With optB88-vdW//rev-vdW-DF2, we obtain for the reaction 1/2 [RhCl(CO)2]2(g) + 2 AlI3(g) → RhAl(s) + AlClI2(g) + 2 CO(g) + 2 I2(g) (remark: this method missed its lab check, putting depositions too far uphill) a thermodynamic driving force as ΔG of reaction at 200 °C, each gas at 1 bar of 0.64 eV, a thermodynamic driving force as ΔG of reaction at 300 °C, each gas at 1 bar of 0.33 eV and a thermodynamic driving force as ΔG of reaction at 400 °C, each gas at 1 bar of 0.02 eV.